DFT results

With optB86b-vdW, we obtain for SbS (space group C2/m) a density ρ of 4.88 g/cc, an E_compound − E_competing phases of 114 meV/atom and a total DOS at the Fermi energy of 0.13 per eV per atom.
Calculations on CsNb2S4 (space group Pnnm) with r2SCAN+rVV10 yield a density ρ of 4.31 g/cc, an E_compound − E_competing phases of 39 meV/atom, an energy of cohesion of 5.23 eV per atom and a total DOS at the Fermi energy of 0.38 per eV per atom.